{"formula": "CoGa₃ (100)/ZnTe (110) stack, lattice match 2", "xc": "r²SCAN+rVV10", "remark": "this method failed a lab check: work of separation", "work of separation [J m-2]": 1.07}
{"formula": "P63mc AlN(10-10) on P-3m1 SrMg2Bi2(10-11)", "xc": "r²SCAN+rVV10", "work of separation [J m-2]": 1.49, "shortest interfacial contact distance [Å]": 2.07, "interfacial dipole [eV]": 0.538}
{"formula": "B (01-12) on ZnO (10-10)", "xc": "r²SCAN+rVV10 with HSE06 band edges", "VBO (B relative to ZnO) [eV]": 2.32, "CBO (B relative to ZnO) [eV]": 1.85}
{"formula": "P63/mmc Nd(0001) on Fm-3m CaO(100)", "xc": "r²SCAN+rVV10", "shortest interfacial contact distance [Å]": 2.53, "interfacial dipole [eV]": 2.46}
{"formula": "F-43m CuI(110) on Pm-3m TlCl(110)", "xc": "r²SCAN+rVV10", "work of separation [J m-2]": 0.261, "shortest interfacial contact distance [Å]": 2.27, "interfacial dipole [eV]": 0.469}
{"formula": "La₂Si₂O₇ (001)/orthorhombic CsPbBr₃ (010) stack", "xc": "r²SCAN+rVV10", "work of separation [J m-2]": 0.956, "shortest interfacial contact distance [Å]": 2.31, "interfacial dipole [eV]": -0.841}
{"formula": "F-43m AlAs(110) on R-3m Ba3V2O8(01-12)", "xc": "r²SCAN+rVV10 with HSE06 band edges", "VBO (AlAs relative to Ba₃V₂O₈) [eV]": 3.69, "CBO (AlAs relative to Ba₃V₂O₈) [eV]": 0.325}
{"formula": "mercury thorium telluride HgTh₆Te₅", "sg": "P4/mmm", "case": "spin-paired calculation", "xc": "r²SCAN+rVV10", "crystal density [g/cm3]": 10.92, "E_coh [eV per atom]": 5.38, "Fermi-level density of states [per eV per atom]": 0.51}